First-principles data

r²SCAN+rVV10 gives a neutral vacant tellurium site (Va_Te) in monoclinic Pb4S2SeTe (Pm) (32-atom cell) an average outward movement of the atoms coordinating the defect site of -0.184 Å and a largest displacement of a host atom of 0.253 Å.

GGA-PBEsol gives a neutral copper-on-vanadium antisite defect (Cu_V) in tetragonal Cu3VS4 (I-42m) (32-atom cell, from the pure elements) a defect formation enthalpy ΔHf of 2.73 eV.

MS-PBEl predicts that sulfur on the chlorine site (S_Cl) (site 2 of 2) in rhombohedral RbYIn2Cl6 (R3) (1 in 24) (remark: doubtful: it includes the strain energy of another functional's geometry) has a substitution energy E_sub of 2.03 eV.

HSE predicts that a neutral Sc vacancy in La2YSc (Cm) (36-atom cell, from the pure elements) (remark: doubtful: it includes the strain energy of another functional's geometry) has a defect formation enthalpy ΔHf of 1.06 eV.

LDA predicts that arsenic on the tin site (As_Sn) (8-fold site) in tetragonal Y2Sc4Sn3O2 (I4/mmm) (1 in 9) has a DOS near EF (about ±0.4 eV) of 0.561 states/eV per atom.

HISS gives the (010) facet of orthorhombic InAl2AsSb2 (Imm2) (6.5 Å film) a theoretical minimum direct band gap of 1.153 eV.

r²SCAN predicts that the (100) surface of SrPtCuAs2 (P4/nmm) (8.7 Å film) has a surface formation energy of 0.81 J m-2.

r²SCAN predicts that a neutral vacant rhodium site (Va_Rh) in C15 YbRh2 (24-atom cell, Yb-rich) (remark: doubtful: it includes the strain energy of another functional's geometry) has a defect formation enthalpy ΔHf of 0.62 eV.